Calculated properties

With r2SCAN+rVV10, we obtain for ordered Mg$_{0.4}$Cd$_{0.6}$Se in #36 a shear modulus G of 15 GPa and a Young's modulus of 41 GPa.